[r2SCAN meta-GGA] ordered Ge₀.₂₅Si₀.₇₅C [P4̄m2, #115], uniaxially strained by +3% along [001] (remark: without LO-TO splitting): ω_max(Γ) = 900 1/cm
[PET-OMat-S (machine-learned potential)] CN [Pnnm, #58], ε_biax = -3% in the (010) plane: minimum optical phonon frequency ω_min at the Γ point (imaginary modes negative) = 302.6 1/cm